Simulation summary

HSE06 gives BaZnCl₄ (barium zinc chloride) (space group Pnna) a high-frequency relative permittivity of 2.83, a refractive index n of 1.68, a birefringence of 0.042, a sub-bandgap reflectance of 0.065 and an electronic polarizability of 15.2 Å³ per formula unit.